DFT results

crystal, case, theory, bond order (Wiberg) of the In–O linkage to the departing fragment, intrinsic atomic orbital (IAO) charge on the In center [e], partial charge on the leaving oxygen from intrinsic atomic orbital analysis [e]
"third transition state in the aqueous cleavage of the In-O bond of In(OH)2(H2O)-OZn(OH)(H2O)2 (a cluster model of an oxide of In, Ga, Zn or Sn, such as IGZO or ITO) by oxalic acid", "3 further explicit waters, etchant at 1 mol/L, a path on which the metal first binds the new group; at this point: In-O breaks and H transfer", ωB97M-V/SMD//B3LYP-D4, 0.16, 1.56, -0.88
intermediate in the aqueous cleavage of the In-O bond of In(OH)F(H2O)-OIn(OH)2(H2O) (a cluster model of In2O3) by H2O2 (keeping its O-O bond), "3 further explicit waters, etchant at 1 mol/L, a path on which the metal first binds the new group; at this point: with the bond whole and a new group other than water on the metal", ωB97M-V/SMD//B3LYP-D4, 0.35, 1.58, -0.90
"second transition state in the aqueous cleavage of the In-O bond of In(OH)2(H2O)-OSn(OH)3 (a cluster model of an oxide of In, Ga, Zn or Sn, such as IGZO or ITO) by H2O2 (keeping its O-O bond)", "3 further explicit waters, etchant at 1 mol/L, a path on which the metal first binds the new group; at this point: In-O breaks", ωB97M-V/SMD//B3LYP-D4, 0.07, 1.61, -0.88